| formula | symmetry | system | functional | remark | result |
|---|---|---|---|---|---|
| reaction Rh(CH2CHCH2)(CO)2(g) + 3 O3(g) → Rh(s) + 5/6 CH3CHCH2(g) + 5/2 CO2(g) + 3 O2(g) | - | - | rev-vdW-DF2 | this method missed its lab check, putting depositions too far uphill | electronic energy of reaction -11.57 eV; thermodynamic driving force as ΔG of reaction at 200 °C, each gas at 1 bar -12.88 eV; thermodynamic driving force as ΔG of reaction at 300 °C, each gas at 1 bar -13.17 eV; thermodynamic driving force as ΔG of reaction at 400 °C, each gas at 1 bar -13.45 eV |
| otherwise H-passivated Si(001)-(2×1) surface | - | band of the scissor of SiH2 bonded to Ge and Si (one mode per cell) at the reacting site after the step Si2H6(g) → Si2H5* + H* (at the two atoms of one dimer (bare Si and bare Ge)), simulation cell of 2.4 nm² | r2SCAN+rVV10 | the product may have lower forms | harmonic frequency 918 1/cm; vibrational wavenumber in the harmonic approximation with hydrogen exchanged for deuterium 664 1/cm |
| non-crystalline Ga2O3 | - | reaction Ga-O + H2O → Ga-OH + H-O of one molecule with one Ga-O bond, one bond selected for low ETS, r = 1.89 Å, CN(attacked Ga) = 5 O, CN(leaving O) = 3 Ga, θ(Ga–O–Ga) = 103° and 118° relative to the bond | rev-vdW-DF2 on r2SCAN+rVV10 geometries | barely checked against measurements; a learned potential made the glass; probably about 0.2 eV too low, to judge by coupled cluster on molecules; the search is unsure in glasses with a metal | energy of the transition state with respect to the separated reactants (free molecule and glass) -0.42 eV |
| titanium trialuminide (TiAl3) | #139 | Au solute, chemical potentials bounded by the elemental phases or spontaneous vacancy formation, competing compounds not considered | optB86b-vdW on r2SCAN geometries | the same calculation in r2SCAN missed its lab check; this route is in doubt | activation energy for Al-vacancy-mediated diffusion at equilibrium under Ti-rich conditions, referenced to the most stable site 2.79 eV; equilibrium Ea for Al-vacancy-assisted diffusion from the ground-state site, Al-rich 3.52 eV |
| gas-phase TS connecting the reactants MoOCl4 and Si(NH2)(OSiH3)3 with the products MoO(NH2)Cl3 and SiCl(OSiH3)3 | - | singlet path; second reactant: a molecular model of an amino group on oxide; surface modeled: silicon oxynitride | ωB97X-D3(BJ) | - | imaginary frequency magnitude 49 1/cm; Hirshfeld charge of the first reactant fragment 0.12 e |
| amorphous In-Ga-O with In:Ga = 2:1 | - | 13 O atoms (those within 4 Å of the defect) at an O vacancy (charge 0; the missing O was bonded to 3 In and 1 Ga; nearest metals In at 1.7 Å, In at 2.0 Å, Ga at 2.2 Å, In at 2.7 Å and Ga at 3.3 Å) | DFT (r2SCAN) | not checked against measurements; a learned potential made the glass; includes a lasting rearrangement of the glass | average defect-induced change in the initial-state O 1s binding energy of the same atoms 0.30 eV |
| wurtzite AlN | P63mc | Be on Al's site next to a vacancy of Al, net spin 1 μB at charge -1 and 0 μB at charge -2 | HISS + one-dimensional multiphonon theory with HSE06 coupling | the spin is unsure; may be a broken-symmetry spin state; the pair isn't bound at some charges; from an extrapolated curve; other routes probably dominate; such values missed their lab check badly, and real capture can be far faster | direct non-radiative multiphonon capture cross-section for holes at 300 K, defect initially in charge state -2 1.8e-20 cm² |
| O-deficient, Pb-doped monoclinic Hf0.5Zr0.5O2 (P21/c), 6.25% of cation sites holding Pb and 3.12% of O sites empty for charge neutrality | - | stress-free, Hf15Zr15Pb2O62 SQS supercell, one configuration | DFT (PBEsol) | not checked against measurements | shortest lattice parameter of the pseudocubic cell 5.091 angstrom; middle pseudocubic lattice parameter 5.230 angstrom; max(apc, bpc, cpc) 5.284 angstrom |